With r²SCAN, we obtain for C14 ZrAl₂ an avg. on-site spring constant k of Zr of 156 N/m and an avg. on-site spring constant k of Al of 137 N/m.
With r²SCAN, we obtain for elpasolite Cs₂NaBiF₆ an avg. on-site spring constant k of Cs of 33 N/m, an avg. on-site spring constant k of Na of 56 N/m, an avg. on-site spring constant k of Bi of 242 N/m and an avg. on-site spring constant k of F of 56 N/m.
Calculations on Cu₂Ge(PO₄)₂(OH)₂·4H₂O (P2₁/c, no. 14) with r²SCAN yield an avg. on-site spring constant k of Cu of 221 N/m, an avg. on-site spring constant k of Ge of 441 N/m, an avg. on-site spring constant k of H of 268 N/m, an avg. on-site spring constant k of P of 1007 N/m and an avg. on-site spring constant k of O of 430 N/m.
Calculations on Mg₆In₂N (Fm3̄m, no. 225) with r²SCAN yield an avg. on-site spring constant k of Mg of 71 N/m, an avg. on-site spring constant k of In of 63 N/m and an avg. on-site spring constant k of N of 140 N/m.